DFT results

## Cd5SSe4 (Immm), (100) facet, slab thickness = 5.9 Å
PBEsol results
surface energy: 0.7 J/m²